First-principles data

formula  space group  method  calculated band gap [eV]
hexagonal Hf2RuAl3  P6_3/mmc, #194  DFT-r2SCAN  0.00